Calculated properties

compound, symmetry, system, method, remark, result
abstraction reaction Nb(CH3)3Cl2 + CH3 → Nb(CH3)3Cl + CH3Cl in the gas phase, -, -, CCSD(T)//ωB97X-D3(BJ), the same calculation in ωB97M-V missed its lab check on transition metals' reaction enthalpies, reaction enthalpy at 298 K 34.0 kJ/mol
an N vacancy near the interface of SiO2 on Si3N4 (model 2), -, "2.2 Å into the amorphous Si3N4 from interface 2, at a site bonded to 3 Si", HSE06, one site in one model, "net spin moment (charge state +1) 0.00 μB; shortest distance across the vacancy, Si-Si (charge state +1) 3.39 Å"
CF3 on Si(111) terminated by one H atom per surface Si atom, -, "not dissociated, surface concentration 0.87E14 cm-2", r²SCAN+rVV10, "at best metastable, as a reacted form is lower in r2SCAN+rVV10; a bond of the surface opens", shortest bond from adsorbate C to surface Si 1.97 Å; largest change in C-F bond length on adsorption 0.036 Å
cubic boron nitride, -, "zinc substituting for boron, defect charge +1, spin magnetic moment 2 μ_B", HSE06 (partly with r²SCAN force constants) + T-matrix, "not checked against measurements; the defect's scattering is probably a little low; a charged defect's resonance can depend on the cell's size; leaves out scattering by the defect's spin or reorientation; rough, as its spin state depends on the k-points", "lowest resonant phonon-scattering frequency (sharp or broad, from the scattering phase shifts) 6.3 THz"
vacuum-separated ZrO2 (-111) slab containing 6 cation layers and constructed from the monoclinic structure (space group P21/c), -, "no surface passivation, Ba incorporated mid-film on Zr sites, 1 per 44 Å² cell along with 1 oxygen vacancy", r²SCAN+rVV10, not checked against measurements, "mean change on doping in the bond vectors of cation layer 1 (counted from the surface, mean of both faces) 0.03 Å; mean change on doping in the bond vectors of cation layer 2 (counted from the surface, mean of both faces) 0.07 Å; mean change on doping in the bond vectors of cation layer 3 (counted from the surface, mean of both faces) 0.37 Å"
cubic Al3As4In, "P-43m, no. 215", "Al-site Pd (PdAl), alloy with an ordered atomic arrangement", HSE06, -, highest stable charge 1 e; lowest stable charge -2 e
monoclinic HfO2, -, "Cu in an interstitial position adjacent to Hf-site La (Cu_i–La_Hf), N↑ − N↓ equivalent to 0 μB at q = +2 and 1 μB at q = +1, higher-lying local minimum at q = +1", DD-r²SCAN, such values missed their lab check, emission width at 0 K (electron capture at charge +2) 0.59 eV
"PtSSe over PtSe2 (Se, Pt and S planes from the bottom up) at the AbC AcB/AbC BaC midpoint stacking", -, "atomic planes listed from the bottom, A/B/C for anions, layers strained to share one in-plane unit cell", rev-vdW-DF2, not checked against measurements; sensitive to the choice of valence shells, energy relative to AbC AcB stacking 26.49 meV per unit cell; interlayer spacing between the facing atomic planes 3.027 Å
a-HfO2 on a-InGaZn4O7, -, "O atom (bonded to 1 O at 1.44 Å, 1 In at 2.13 Å and 1 Hf at 2.34 Å; bonded to the added In; 1.3 Å into the amorphous HfO2 from the interface) at In on Hf's site (charge +1; 0.6 Å into the amorphous HfO2 from the interface) in a stack", PBEsol ΔSCF on HSE06 geometries, atoms' shifts narrowly missed their lab check; one small model of the interface; includes a wider rearrangement of the stack, core-level O 1s binding-energy shift (relative to the mean line inside the amorphous HfO2 without the defect) 2.31 eV; initial-state part of the O 1s shift (relative to the mean line inside the amorphous HfO2 without the defect) 2.38 eV; final-state (screening) part of the O 1s shift (relative to the mean line inside the amorphous HfO2 without the defect) -0.07 eV
InAlP2 (P-4m2) with 6.25% C substitution for P (1.4×10²¹ cm⁻³), -, "ordered alloy, neutral dopants in a periodic supercell, undoped r2SCAN lattice parameters, without SOC", r2SCAN, the same calculation in HSE06 missed its lab check, optical effective mass along c (undoped host with as many holes in rigid bands) 0.723 m_e; optical effective mass perpendicular to c (undoped host with as many holes in rigid bands) 0.680 m_e
reaction Al(acac)(CH3)2* → Al(CH3)2* + acac* on Al/Cu-terminated η2-CuAl(001) (axes b < c < a), -, acac: acetylacetonate, harmonic transition-state theory on r²SCAN+rVV10//rev-vdW-DF2, "the same calculation in rev-vdW-DF2 missed its lab check on barriers; only an estimate, as no saddle converged", "log10 of the forward rate constant in s⁻¹ (200 °C) -0.7; log10 of the forward rate constant in s⁻¹ (300 °C) 2.0; log10 of the forward rate constant in s⁻¹ (400 °C) 3.9; log10 of the backward rate constant in s⁻¹ (300 °C, per site at unit coverages) 8.1; log10 of the reaction probability per collision from the gas (300 °C) 0.0"
reaction Ti(N(CH3)2)2Cl2* → Ti(N(CH3)2)2Cl* + Cl* on Si/Ti-terminated C54-TiSi2(131) (axes a < b < c), -, -, rev-vdW-DF2, the saddle has no imaginary mode on a rigid slab; it probably has a faster way to split, Ti-Cl distance in the transition state (breaking bond) 2.82 Å; net Bader charge on the adsorbate in the transition state -0.64 e; zero-point correction to the forward barrier -0.02 eV
alpha-quartz GeO2, "P3121, no. 152", "O-site N adjacent to Ge-site Al (NO–AlGe), charge +1, C1 symmetry, local vibrational mode: the 5th highest of 5 found about its light atoms, in a phonon gap", r2SCAN, "its lab check passed, but had no case like this", harmonic wavenumber 367 cm-1; harmonic wavenumber (¹⁵N in place of ¹⁴N at the defect's N) 364 cm-1
α-Al2O3, "R-3c, no. 167", "Al-site Zr adjacent to O-site N (ZrAl–NO), lowest-energy structure taken separately for each charge", r2SCAN, its two charges lie on unlike sites or axes; not checked against measurements, transition level above valence band (+1/0) 1.41 eV; pressure coefficient of the transition level's height above the valence band (+1/0) -2 meV/GPa; pressure coefficient of the transition level's depth below the conduction band (+1/0) 52 meV/GPa
c-In2O3, -, "F in an interstitial position (F_i), dopant-favourable growth limit, μ_F − μ_F(elemental) = -2.84 eV", r²SCAN with HSE06 band edges, a lower state may be missing; the guest may have taken a host atom's site; not checked against measurements, formation energy with Fermi level at valence band top (charge +1) 0.92 eV
"N dangling bond back-bonded to two Si with F added, near the interface of Si3N4 with the polar faces of GaN", -, "2.7 Å deep in a-Si3N4 on Ga-face GaN (0001), interface 1", HSE06, one site in one model; the passivant doesn't stay bonded at the defect; the defect moves or rebonds away from this site, "net spin moment (charge state -1) 1 μB; length of the F atom's shortest bond, to Ga (charge state -1) 1.789 Å; intrinsic atomic orbital (IAO) charge of the F atom (charge state -1) -0.55 e; largest Hirshfeld spin of one atom, on N (charge state -1) 0.68 μB"
Ru(0001) with 4.0×10¹⁴ I/cm² on its terrace, -, "etch step *RuI + *I → RuI2(g) (the Ru is an adatom, and takes I from the terrace), surface area of 1.01 nm² per cell", rev-vdW-DF2//r²SCAN+rVV10, not checked against measurements; its electronic state is in doubt, "reaction energy (to the adsorbed products, before desorption) 0.16 eV; reaction energy (to the adsorbed product in its lowest form found) -0.30 eV"
"HfO2 (polar orthorhombic, Pca2_1) co-doped with La on 12.5% and Si on 6.25% of cation sites, with charge-compensating vacancies on 3.12% of the O sublattice", -, "no applied stress, Hf26La4Si2O62 quasirandom supercell (one configuration), homogeneous reversal via polar-spacer layer interchange", r²SCAN+rVV10, -, volume per cation site (at the transition state) 35.21 Å³; computed band gap (at the transition state) 4.55 eV
Ag cluster with 3 atoms on Rh(111), -, "lowest-energy structure found, unreacted with the surface", RPBE, the same calculation in r2SCAN+rVV10 missed its lab check, binding energy per atom against isolated adatoms (positive if bound) 0.09 eV; energy to detach one atom as an isolated adatom 0.18 eV; energy per atom relative to the bulk metal -0.04 eV; binding energy per atom against free atoms (positive if bound) 2.06 eV
SiON wet-etch step in which H2PO4⁻ cleaves the Si-O bond of the model cluster Si(NH2)3-OSiH3 in water, -, "microsolvated by 3 extra waters, 1 mol/L etchant, associative route", LC-ωPBE-D3(BJ)/SMD//B3LYP-D4, "this method missed its lab check; the change with temperature is unreliable; probably overstates the barrier, as another protonated group would leave first", "log10 of the Eyring rate per bond in s⁻¹ (80 °C, 1 mol/L of etchant) -1.8; log10 of the Eyring rate per bond in s⁻¹ (160 °C, 1 mol/L of etchant) 1.1"
amorphous InGaZnO4 of low density (5.53 g/cm³), -, "O atom (bonded to 3 In and 1 Ga; to 3 In without the defect; 3.04 Å from the defect) at an O vacancy with one H 4.3 Å away (charge +1; as H on metal; the missing O was bonded to 3 Ga and 1 Zn; the metals nearest to the vacant site are Ga at 2.1 Å, Zn at 2.2 Å, Ga at 2.4 Å, Ga at 2.5 Å and Ga at 3.1 Å)", r2SCAN, such values missed their lab check; a learned potential made the glass; the structure isn't a minimum in HSE06, quadrupole coupling C_Q of ¹⁷O 2.26 MHz; field-gradient asymmetry η 0.64
amorphous In-Ga-Zn oxide (In:Ga:Zn = 1:2:1), -, "O atom (bonded to 3 Ga; 3.20 Å from the defect) at interstitial H (charge -1; as H on metal; nearest metals Zn at 1.6 Å, Ga at 1.8 Å, Ga at 2.6 Å, Ga at 3.2 Å and In at 3.2 Å)", r2SCAN, "not checked against measurements; a learned potential made the glass; usually not the lowest form at this charge; includes a lasting rearrangement of the glass; without the cell's charged background, about 0.2 eV higher per unit of positive charge; with the core hole its sign may differ", initial-state O 1s binding-energy shift (relative to its element's mean in the defect-free film) -0.26 eV; initial-state O 1s binding-energy shift (relative to the same atom without the defect) -0.12 eV
bulk solid SnF4, I4/mmm, etch reaction SnF4(s) + 2 Htfac(g) → SnF2(tfac)2(g) + 2 HF(g) (tfac = trifluoroacetylacetonate), rev-vdW-DF2//r²SCAN+rVV10, only r2SCAN+rVV10 has a lab check's verdict, overall reaction energy per atom removed 0.85 eV
cleavage of the Si–H bond in Si(SiH3)F2-H (Si cluster model) by aqueous NH2O⁻, -, "microsolvated by 3 extra waters, 1 mol/L etchant, associative route", ωB97M-V/SMD//B3LYP-D4, this method missed its lab check, electronic energy of the product complex relative to the separated reactants -188.2 kJ/mol
Mo, Im-3m, "Si-O pair (Si on Mo's site and interstitial O), 108-site supercell, 3.30 Å apart, sharing 2 host neighbours, O beside 4 Mo", r2SCAN, -, shortest O-Mo distance 1.94 Å
the aqueous cleavage of the In-As bond of In(OH)2(H2O)-AsH2 (a cluster model of InAs) by water, -, "2 further explicit waters, in pure water, hydrolysis", r²SCAN-D4/SMD//B3LYP-D4, "this method missed its lab check; the metal has fewer neighbors than in many solids, so may react far more easily than its film; the metal may hold too few waters; ωB97M-V's barriers on metals are below measured ones", "Gibbs energy barrier at 25 °C (largest rise from the reactants or any minimum reached first) 93.4 kJ/mol; log10 of the Eyring rate per bond in s⁻¹ (25 °C, in pure water) -3.6"
reaction Ni(tmeda)Cl2* → Ni(CH3N(CH2)CH2CH2N(CH3)CH3)Cl2* + H* on Al/Ni-terminated NiAl(110) precovered with 7.3 CH3 per nm², -, "1.64 nm² cell, tmeda: tetramethylethylenediamine", r²SCAN+rVV10//rev-vdW-DF2, "the same calculation in rev-vdW-DF2 missed its lab check on clean surfaces' barriers; may be bound too weakly, as this method favours another spin; further bonds break past the saddle", "activation barrier from the adsorbed reactant 1.44 eV; energy of the transition state less that on the clean surface, both relative to the gas 0.61 eV"
cubic diamond (C), -, "Al-vacancy complex (VC–AlC), M_tot = 1 μ_B at q = 0, M_tot = 2 μ_B at q = -1", HSE06, such energies were too low in their lab check, vertical emission energy if radiative (electron capture at charge 0) 3.82 eV; vertical photoionization energy (electron release from charge -1) 4.08 eV; vertical emission energy if radiative (hole capture at charge -1) 1.21 eV; vertical photoionization energy (hole release from charge 0) 1.47 eV
polar orthorhombic (Pca21) ZrO2 with uncompensated vacancies on 3.12% of the O sites, -, "(001) film at -2% biaxial strain, Zr32O62 cell, uniform polarization reversal with the polar and spacer layers swapping roles", LDA, not checked against measurements; an electronic state is unsure, "energy of the reversed state relative to the start, with the dopants left in place 6.6 meV per formula unit; spontaneous polarization (half the charge switched along c) 63.0 μC/cm²"
a-In-Zn-O (cation ratio In:Zn = 1:5), -, "O atom (bonded to 1 In and 4 Zn; 1.79 Å from the defect) at an O vacancy holding two H (charge +2; as one H on metal and a hydroxyl; the missing O was bonded to 2 In and 2 Zn; nearest metals Zn at 1.8 Å, In at 2.4 Å, In at 2.4 Å, Zn at 2.8 Å and Zn at 3.6 Å)", r2SCAN, "not checked against measurements; a learned potential made the glass; without the cell's charged background, about 0.2 eV higher per unit of positive charge; with the core hole its sign may differ", initial-state O 1s binding-energy shift (relative to its element's mean in the defect-free film) 0.28 eV; initial-state O 1s binding-energy shift (relative to the same atom without the defect) 0.27 eV
In2O3 (Ia-3) with Re on 3.12% of the In sites (9.5×10²⁰ cm⁻³), -, "periodic array of neutral dopants, site beside 6 O, at the undoped r2SCAN lattice, site symmetry -3, no spin-orbit coupling", LAK on r²SCAN geometries, not checked against measurements, computed mean energy of the majority-spin impurity band in the gap (above the valence band edge) 1.28 eV; computed bottom of the majority-spin impurity band in the gap (above the valence band edge) 1.13 eV; computed top of the majority-spin impurity band in the gap (above the valence band edge) 1.35 eV; filling of the majority-spin impurity band in the gap 100 %; share on Re of the majority-spin impurity band in the gap 64 %; share on Re's neighbors of the majority-spin impurity band in the gap 19 %
rutile TiO2, P42/mnm, "vanadium (V, which isn't a vacancy) on Ti's site, charge 0, spin 1/2, about C2v symmetry, nucleus: Ti with 6 O at 1.90 to 2.01 Å, 2.92 Å from the atom with the most spin, mean of 2 alike", r²SCAN on HSE06 geometries, not checked against measurements; its structure isn't quite that of the measured centre, quadrupole coupling eQVzz/h of ⁴⁷Ti -18.6 MHz